Simulation summary

compound	space group	functional	result
ordered LaGa0.5Al3.5	P4mm	r²SCAN	average Bader charge of La 1.34 e; average Bader charge of Ga -1.99 e; average Bader charge of Al -0.10 e
cristobalite-like GeSe2	I-42d	r2SCAN+rVV10	average Bader charge of Ge 1.01 e; average Bader charge of Se -0.50 e
Hf2Ru3Ir3	Pmmm	r²SCAN	average Bader charge of Hf 1.79 e; average Bader charge of Ru -0.31 e; average Bader charge of Ir -0.88 e
ordered Hf0.5Ti0.5As	P-6m2	r²SCAN	average Bader charge of Hf 1.69 e; average Bader charge of Ti 1.45 e; average Bader charge of As -1.57 e
Ti2Zn	Cmcm	r²SCAN	average Bader charge of Ti 0.45 e; average Bader charge of Zn -0.90 e
Rb4CdV5O15Cl	P4	r²SCAN	average Bader charge of Rb 0.89 e; average Bader charge of Cd 1.39 e; average Bader charge of V 2.26 e; average Bader charge of O -1.04 e; average Bader charge of Cl -0.73 e
Ra5SrS6	C2/m	r2SCAN+rVV10	average Bader charge of Ra 1.49 e; average Bader charge of Sr 1.55 e; average Bader charge of S -1.50 e
Zr2AuGa	P4/mmm	r²SCAN	average Bader charge of Zr 1.21 e; average Bader charge of Au -1.67 e; average Bader charge of Ga -0.75 e
Bi8Ti4O21	C2	r²SCAN	average Bader charge of Bi 2.07 e; average Bader charge of Ti 2.31 e; average Bader charge of O -1.23 e
CaP2S6	C2/c	r²SCAN	average Bader charge of Ca 1.57 e; average Bader charge of P 1.65 e; average Bader charge of S -0.81 e
C6H6AsBrO3	P2_1/c	r2SCAN+rVV10	average Bader charge of C -0.08 e; average Bader charge of H 0.29 e; average Bader charge of As 2.50 e; average Bader charge of O -1.22 e; average Bader charge of Br -0.07 e
BaCoGa2	Cmcm	r²SCAN	average Bader charge of Ba 1.17 e; average Bader charge of Co -0.40 e; average Bader charge of Ga -0.39 e
Fr3GaO3	C2/m	r2SCAN+rVV10	average Bader charge of Fr 0.81 e; average Bader charge of Ga 1.78 e; average Bader charge of O -1.40 e
Ca8Pt3Au2	Cmmm	r²SCAN	average Bader charge of Ca 1.31 e; average Bader charge of Pt -2.07 e; average Bader charge of Au -2.14 e
LiAmCl4	I4_1/a	r²SCAN	average Bader charge of Li 0.91 e; average Bader charge of Am 2.06 e; average Bader charge of Cl -0.74 e
Sc2Ru12Si7	P-6	r²SCAN	average Bader charge of Sc 1.69 e; average Bader charge of Ru -0.65 e; average Bader charge of Si 0.63 e